Calculated properties

Crystal	System	Functional	Remark	Initial (pre-modification) average ICOHP of the surviving Pd–Pd back bonds of a lifted surface Pd that gains 4 F from the added atoms [eV]	Bond-averaged ICOHP of the back bonds to Pd left intact by the modification (modified surface, outwardly displaced surface Pd bound to 4 added F) [eV]
initially bare Pd(111), after adsorbing 15.3 F per nm²	0.79 nm² cell	r2SCAN+rVV10	a rebuilt layer, which a real surface needn't reach; from a provisional projection; its electronic state is in doubt; r2SCAN+rVV10's magnetism here may be an artefact	-0.96	-0.33